Simulation summary

formula & system & theory & remark & result \\
\hline
interstitial O near the interface of Al2O3 on GaN(0001) & 3.1 Å into the amorphous Al2O3 from interface 1, the Ga face, (0001), of GaN against Al2O3, bonded to 2 Al + 1 O at charge 0, bonded to 3 Al at charge -2 & DFT-r2SCAN & one site in one model; a metastable level in HSE06; the same calculation in HSE06 missed its lab check & E$_{t}$ − E$_{v}$ (0/-1), GaN 0.44 eV; E$_{t}$ − E$_{v}$ (-1/-2), GaN 0.37 eV \\
O vacancy near the interface of SiO$_{2}$ on polar GaN surfaces & 1.8 Å into the amorphous SiO2 from interface 2, the N face, (000-1), of GaN against SiO2, at a site bonded to 1 Ga + 1 Si & DFT-r2SCAN & one site in one model; the defect moves or rebonds away from this site; not converged with the cell's size; the same calculation in HSE06 missed its lab check & E$_{t}$ − E$_{v}$ (+2/0), GaN 1.46 eV \\